Calculated properties

Formula, Symmetry, Case, Functional, Remark, Result
beta-Ga2O3, C2/m, "Be on Ga's site next to S on O's site, in its lowest form at each charge", DD-r2SCAN, not checked against measurements, "relaxation volume for q = -1, E_F at the VBM 3.1 Å^3; relaxation volume (charge state -1, electron reservoir at the CBM) -4.1 Å^3; gradient of formation energy against tensile biaxial strain, (001) plane, charge -1, p-type limit (E_F at VBM) 48 meV/%; ∂E_form/∂ε for [100] uniaxial loading with free lateral relaxation, tensile strain positive, charge -1, Fermi energy at the VBM 35 meV/%"
Cu(111) (clean surface), -, "surface Cu atom (bonded to H and 9 Cu; level with the adsorbate-free surface's top heavy atom; one of 3 alike) beside reacted SbH3 (split into H2Sb (on Cu) and H (on Cu)), coverage 1.14 × 10¹⁴ cm⁻²", RPBE ΔSCF on r2SCAN+rVV10 geometries, "its lab check passed, but had no case like this; other products may be lower", "Cu 2p3/2 binding energy (referenced to the Fermi level, calibrated to one measured line) 932.70 eV; XPS chemical shift of Cu 2p3/2 from the substrate component -0.11 eV"
the aqueous equilibrium [Ge(H2PO4)2(OH)2(H2O)] ⇌ [Ge(H2PO4)2(OH)3]⁻ + H⁺, -, "ligand, in any protonation state: phosphate", ωB97M-V/SMD//B3LYP-D4 with no outer waters and a literature proton hydration energy, this method missed its lab check; the method's mean absolute error on like measurements is 4.1 log units, "acid dissociation constant (pKa) at 25 °C -4.9; standard free energy of reaction (ΔG°_r, 25 °C) -27.9 kJ mol⁻¹"
magnesium monoxide (MgO), "Fm-3m, No. 225", "Zn_i, lowest-energy state along the hop path", r²SCAN, not checked against measurements, defect relaxation volume for q = 0 30.1 Å^3